DFT results

Formula	System	Method	Remark	Result
splitting of Al(CH2CHCH2)Cl* into AlCl* + CH2CHCH2* on the mixed aluminum/iridium-terminated IrAl(110) surface	-	RPBE//rev-vdW-DF2	this method puts whole depositions too far uphill	reaction energy (each species adsorbed separately) -0.51 eV
a-Al2O3 slab with 7.2 surface OH per nm²	reaction O-H* + WF6 → O-WF5* + HF at a full inhibitor layer of bis(dimethylamino)dimethylsilane (bound by SiMe2(NMe2)2 + H* → SiC4H12N* + C2H7N; 1.8 per nm²), less one molecule per cell,, 1.11 nm² cell	optB88-vdW//r²SCAN+rVV10	not checked against measurements; one patch of a glass that a learned potential made; other bonds change too; the slab has a lower form	reaction energy (from the separated reactants to the adsorbed products) -1.81 eV; reaction energy (from the separated reactants to the separated products) -0.99 eV
fluorinated anatase TiO2(001), with 4.7 terminal F per nm²	etch step *TiF + *O + HF(g) + H2O(g) → *TiF-F + *O-H + H2O(g) (HF splitting its H-F bond over TiF and O, with H2O as the proton's relay), 1.28 nm² cell	rev-vdW-DF2//r²SCAN+rVV10	not checked against measurements	reaction energy (from the separated reactants to the separated products) -0.82 eV; reaction energy (from the separated reactants to the adsorbed products, before desorption) -1.50 eV; desorption energy of the gaseous product 0.68 eV
bond cleavage in adsorbed MoOBr3 yielding MoOBr2* + Br* on the Mo/Si termination of tetragonal MoSi2(110)	-	optB88-vdW//rev-vdW-DF2	this method puts whole depositions too far uphill	reaction energy (each species adsorbed separately) 0.02 eV